Calculations on FeNbAs2Cl2 [P-6m2] (+2% biaxial strain in the (0001) plane) with vdW-DF-cx yield a magnetic moment per atom of 0.07 μB per atom. With r2SCAN, we obtain for CdCl2-type NiCl₂ [R3̄m] (at p = 4.5 GPa) a magnetic moment per atom of 0.67 μB per atom. With PBE+U, we obtain for Mn₂CaB₂O₆ [I4/mcm] a magnetic moment per atom of 0.00 μB per atom. Calculations on spinel Ga₂CoO₄ (with the lattice vectors of MnGa₂O₄) with MS2 yield a magnetic moment per atom of 0.00 μB per atom.